{"compound": "cubic GaP", "system": "silicon at the gallium position (Si_Ga), charge +1", "method": "DFT (PBEsol)", "isotropic on-site force constant of Si [eV/Å²]": 13.5}
{"compound": "wurtzite BeO", "space_group": "No. 186", "system": "silicon at the beryllium position (Si_Be), neutral", "method": "DFT (PBEsol)", "remark": "rough, as a distortion around the defect is nearly unstable", "Si self-force constant along the softest principal axis [eV/Å²]": 21.5, "intermediate principal on-site spring constant k_mid of silicon [eV/Å²]": 26.0, "on-site IFC of Si (stiffest axis) [eV/Å²]": 30.1}
{"compound": "alpha-Al2O3", "space_group": "R-3c", "system": "Si on O's site, charge +4, Si relaxed off the site, like an interstitial beside a vacancy", "method": "DFT (PBEsol)", "Si self-force constant along the softest principal axis [eV/Å²]": 6.2, "intermediate principal on-site spring constant k_mid of silicon [eV/Å²]": 29.7, "on-site IFC of Si (stiffest axis) [eV/Å²]": 35.0}
{"compound": "cubic BN", "space_group": "No. 216", "system": "silicon at the nitrogen position (Si_N), charge +2, 3 unpaired electrons", "method": "DFT (PBEsol)", "remark": "its small supercell probably lowers the symmetry; from a small supercell, whose images affect the defect strongly", "Si self-force constant along the softest principal axis [eV/Å²]": 27.1, "intermediate principal on-site spring constant k_mid of silicon [eV/Å²]": 27.3, "on-site IFC of Si (stiffest axis) [eV/Å²]": 27.3}